DFT results

Crystal  Case  Theory  Remark  Activation energy (Ea) relative to the adsorbed reactant state [eV]  Ea,app (from the gas-phase reactant) [eV]
surface reaction Rh(acac)(CO)2* -> Rh(CO)2* + acac* on the (211) surface of Rh precovered with 7.3 CO per nm²  1.78 nm² cell, acac: acetylacetonate  rev-vdW-DF2  this method missed its lab check on clean surfaces' barriers  0.69  -1.67